According to ωB97X-D3(BJ), gaseous CoMe(CO)2⁻ (doublet, anion of: dicarbonyl(methyl)cobalt) has a zero-point energy of 1.316 eV.
According to DD-r²SCAN, the niobium–vacancy complex (Nb_Hf–v_O) in baddeleyite-type HfO2 (O site type: 4 × Hf at mean 2.20 Å, spin polarization 1 μB at q = -2 and 2 μB at q = -3, metastable minimum used for q = -3) (remark: from an extrapolated curve; such values missed their lab check) has a relaxation energy (charge -3, from the geometry of charge -2) of 0.79 eV and a Huang Rhys factor (charge -3, from the geometry of charge -2) of 22.
At the DFT-HSE06 level, an N atom (bonded to 3 Ga at 1.97 to 2.02 Å and 1 Al at 2.04 Å; 2.6 Å from the defect's centre; 0.7 Å into the Al0.25Ga0.75N from the interface at the N face (000-1) of Al0.25Ga0.75N) at an O vacancy (charge +2; 1.1 Å into the amorphous Al2O3 from the interface at the N face (000-1) of Al0.25Ga0.75N) in a stack of Al0.25Ga0.75N(0001)–Al2O3 interface structure (remark: one small model of the interface; the glass has partly ordered; includes a wider rearrangement of the stack) shows an intrinsic-atomic-orbital (IAO) charge of N (ground state) of -0.86 e.
According to DFT-PBEsol, an iron substitutional (Fe_Mo) in Mo (space group Im-3m, cubic) has a local magnetic moment of the Fe defect atom along the cell's of 2.30 μB.
At the RPBE level, a single Ru adatom on Ru(0001) with Mo in a quarter of its top layer (remark: the same calculation in r2SCAN+rVV10 missed its lab check on metal adatoms; the added element's arrangement is assumed) shows an adsorption energy from the free atom (negative if bound) of -4.990 eV.
According to r²SCAN with HSE06 band edges, the boron interstitial (B_i) in Si2CN4 (space group Aea2, orthorhombic) (remark: a lower state may be missing; an unsure finite-size correction; the carriers may be the host's own; a charge may not be stable; the host's gap may be too narrow) has a transition level above valence band (-2/-3) of 4.94 eV and a transition level below conduction band (-2/-3) of 0.83 eV.
According to transition-state theory on r²SCAN+rVV10, the reaction Si-CH3 + H2 → Si-H + CH4 of one molecule with one Si-CH3 bond in Si27C18O45H54 supercell representing low-k OSG (SiCOH) with 2 terminal methyls per 3 Si (one representative site, d(Si–C) = 1.83 Å, attacked Si bound to 3 O + 1 C, leaving C to 3 H + 1 Si, ∠Si–C–X = 109°, 110°, 113°) (remark: not checked against measurements; the glass is a bond-switching model; other bonds change too; no tunnelling or back reaction) has a log10 of the prefactor in s⁻¹ (including the zero-point term, 25 °C) of 8.3, a log10 of the rate constant in s⁻¹ (once the molecule is beside the bond, 400 °C) of -14.7, a log10 of the rate per bond in s⁻¹ (in equilibrium with the gas at 1 bar, 400 °C) of -16.9, a log10 of the prefactor in s⁻¹ (including the zero-point term, 400 °C) of 8.4, a log10 of the rate constant in s⁻¹ (once the molecule is beside the bond, 900 °C) of -5.0 and a log10 of the rate per bond in s⁻¹ (in equilibrium with the gas at 1 bar, 900 °C) of -7.1.
At the r²SCAN+rVV10 level, ZrO2:La,F (P21/c monoclinic) with 6.25% cation-site La and 3.12% anion-site F (fully relaxed Zr30La2O62F2 supercell, one special quasi-random structure) shows a mean Born effective charge of La of 4.34 e, a mean Born effective charge of Zr of 5.28 e, a mean Born effective charge of O of -2.64 e and a mean Born effective charge of F of -1.57 e.
According to DFT-r2SCAN, oxygen-vacancy-assisted migration of oxygen-site chlorine in rutile SnO2 (space group P42/mnm, tetragonal) (path: the lowest for long-range travel, charge +3) (remark: a rival form or path lies close; not checked against measurements) has a migration volume (positive if pressure raises the barrier) of 0.4 Å³, a slope of the migration barrier with tensile biaxial strain in the (001) plane of 39 meV/%, a slope of the migration barrier with tensile strain under uniaxial stress along [100] (minimum over orientations) of -13 meV/% and a slope of the migration barrier with tensile strain under uniaxial stress along [100] (maximum over orientations) of 29 meV/%.
At the ωB97M-V//PBE0-D3(BJ) level, the gas-phase reaction VEt4 → VHEt3 + C2H4 (remark: not checked against measurements) shows a reaction enthalpy at 298 K of 130.1 kJ/mol, a Gibbs energy of reaction at 298 K and 1 bar of 82 kJ/mol, a Gibbs energy of reaction at 500 K and 1 bar of 47 kJ/mol and a Gibbs energy of reaction at 700 K and 1 bar of 13 kJ/mol.
According to scalar-relativistic PBE0, the isolated neutral C–Hg diatomic system (lowest-energy state found, with respect to the isolated atoms) (remark: not checked against measurements) has an interaction energy (0.2 Å apart) of 7570.7 eV, an interaction energy (0.25 Å apart) of 4686.4 eV, an interaction energy (0.3 Å apart) of 3073.2 eV, an interaction energy (0.35 Å apart) of 2077.2 eV, an interaction energy (0.4 Å apart) of 1450.0 eV and an interaction energy (0.45 Å apart) of 1045.0 eV.
At the r²SCAN + harmonic transition-state theory level, a threefold-coordinated Ga atom with one dangling bond and three N neighbours, near the interface between SiO2 and the polar faces of GaN (0.7 Å into the GaN from interface 1, the Ga face, (0001), of GaN against SiO2, total charge 0, reaction: Ga• + H2O → Ga-OH + H) (remark: one path at one site in one model; the released atom ends up bonded, not free; may include a change elsewhere in the stack; only H's modes are counted; no tunnelling; not checked against measurements) shows a kinetic isotope effect on the forward rate, hydrogen over deuterium (at 125 °C) of 7.7 and a kinetic isotope effect on the forward rate, hydrogen over deuterium (at 400 °C) of 3.2.
According to r²SCAN+rVV10, a shorted capacitor of polar (Pca21) Hf0.5Zr0.5O2 (001) between Si-ended WSi2(001) electrodes (8 cation planes thick, ordered alloy, tetragonal WSi2 strained to fit the film, abrupt single-domain model, polarization counted from cubic fluorite, planes counted from the interface that the polarization points away from) (remark: not checked against measurements) has a density of states at the Fermi level in cation plane 1 of 0.061 per eV per cation, a density of states at the Fermi level in cation plane 2 of 0.0031 per eV per cation, a density of states at the Fermi level in cation plane 3 of 0.00019 per eV per cation, a density of states at the Fermi level in cation plane 4 of 1.4e-05 per eV per cation, a density of states at the Fermi level in cation plane 5 of 2.4e-05 per eV per cation and a density of states at the Fermi level in cation plane 6 of 0.00033 per eV per cation.
At the PBEsol ΔSCF on HSE06 geometries level, an O atom (bonded to 4 In at 2.15 to 2.22 Å; 4.2 Å from the defect's centre; 2.7 Å into the bixbyite In2O3 from the interface) at an O vacancy with added 2 F (charge 0; 0.8 Å into the amorphous Al2O3 from the interface) in a stack of a-Al2O3/bixbyite In2O3(001) (remark: atoms' shifts narrowly missed their lab check; one small model of the interface; includes a wider rearrangement of the stack) shows a core-level O 1s binding-energy shift (relative to the same atom without the defect) of 0.39 eV, an initial-state part of the O 1s shift (relative to the same atom without the defect) of 0.39 eV and a final-state (screening) part of the O 1s shift (relative to the same atom without the defect) of 0.00 eV.
According to CCSD(T)//PBE0-D3(BJ), the gas-phase reaction [CdI2]2 → 2 CdI2 (remark: not checked against measurements) has a dissociation enthalpy at 298 K of 81.5 kJ/mol.
At the scalar-relativistic r²SCAN level, the isolated neutral Cu–Ta diatomic system (screened-to-unscreened ratio of the internuclear potential, for the lowest state found) (remark: not checked against measurements) shows a screening function (0.8 Å apart) of 0.0107 and a screening function (0.9 Å apart) of 0.00702.
At the r²SCAN+rVV10//PBE0-D3(BJ) level, the gas-phase reaction Ir(CH2CHCHCH2)Cp → IrCp + CH2CHCHCH2 (remark: not checked against measurements) shows a reaction enthalpy at 298 K of 454.9 kJ/mol.
According to DFT-HSE06, the oxygen–hydrogen complex (O_C–H_i) in 4H-SiC (4H polytype, charge 0, spin 1/2, on the quasi-cubic site of C, about C1 symmetry, nucleus: Si with 4 C at 1.88 to 1.89 Å, 3.05 Å from the atom with the most spin) (remark: this charge is never the stable one; rough, as it's sensitive to the k-mesh; the isotropic part lacks core polarization) has an isotropic ²⁹Si hyperfine coupling a of -31.0 MHz and an axial ²⁹Si hyperfine coupling b (A∥ = a + 2b) of -0.69 MHz.
According to r²SCAN ΔSCF on r²SCAN+rVV10 geometries, a surface Cu atom (bonded to 8 Cu, and to N of the adsorbate; 0.1 Å above the adsorbate-free surface's top heavy atom) beside intact adsorbed pyridine on clean Cu(100) (0.99 nm⁻² coverage) (remark: its lab check passed, but had no case like this) has a core-level Cu 2p3/2 binding energy (from the Fermi level, calibrated to one measured line) of 932.57 eV, a core-level Cu 2p3/2 binding-energy shift (relative to the substrate's own line) of -0.23 eV, an initial-state part of the Cu 2p3/2 shift (relative to the substrate's own line) of -0.23 eV and a final-state (screening) part of the Cu 2p3/2 shift (relative to the substrate's own line) of 0.00 eV.
At the ωB97M-V//r²SCAN+rVV10 level, the etch step (*Si)SiHF2 → *SiH + SiF2(g) (SiF2 leaving) on H-terminated Si(111) with one H per top-layer Si atom (1.15 nm² surface cell) (remark: r2SCAN+rVV10 missed its lab check on desorption) shows a reaction energy (to the separated products) of 1.49 eV and a desorption energy of the gaseous product of 0.14 eV.
At the HSE06 (partly with r²SCAN force constants) + T-matrix and Boltzmann transport level, a hydrogen atom occupying a nitrogen lattice site (H_N) in wurtzite AlN (space group P63mc, hexagonal) (charge state -1, 1 unpaired electron, off-center H, resembling a vacancy-interstitial pair, phonon-carrier scattering neglected, defect concentration 1×10²⁰ cm⁻³) (remark: the same calculation in r2SCAN missed its lab check on dopants that give free carriers; the defect's scattering is probably a little low; leaves out scattering by the defect's spin or reorientation; the change in the bonds probably reaches beyond the atoms calculated; from a small supercell, whose images affect the defect strongly; rough, as a distortion around the defect is nearly unstable) shows a mean phonon-defect scattering rate (2 THz) of 13 ns⁻¹, a mean phonon-defect scattering rate (3 THz) of 290 ns⁻¹, a mean phonon-defect scattering rate (4 THz) of 120 ns⁻¹, a mean phonon-defect scattering rate (6 THz) of 160 ns⁻¹, a mean phonon-defect scattering rate (8 THz) of 120 ns⁻¹ and a mean phonon-defect scattering rate (12 THz) of 170 ns⁻¹.
According to scalar-relativistic PBE0, the isolated neutral P–Ta diatomic system (lowest-lying state found, central collision (b = 0), energy in the centre-of-mass frame) (remark: not checked against measurements; lacks spin-orbit coupling, which matters here) has a distance of closest approach (at 1 eV) of 1.684 Å, a distance of closest approach (at 3 eV) of 1.632 Å, a distance of closest approach (at 10 eV) of 1.505 Å, a distance of closest approach (at 30 eV) of 1.303 Å, a distance of closest approach (at 100 eV) of 1.041 Å and a distance of closest approach (at 300 eV) of 0.803 Å.
According to rev-vdW-DF2, one Ta atom filling a single Nb vacancy 0.7 Å beneath the Si-terminated (10-12) facet of NbSi2 has a height of Ta above the clean surface's top atoms of -0.76 Å, a displacement of Ta from the lattice site of 0.02 Å, a distance from Ta to the nearest Si of 2.55 Å, a Bader charge of Ta of 0.79 e and a largest displacement of a host atom of 0.04 Å.
According to DFT-r2SCAN, interstitial C at the 104° (2 -3 5)/(-1 0 -1) asymmetric grain boundary in MnP-type NiSi (site no. 3 of 147 in order of increasing energy from a machine-learning potential, 0.79 solutes per nm²) (remark: not checked against measurements; may depend on the cell's size) has a segregation energy from its most stable site in bulk NiSi (negative if bound) of -1.56 eV.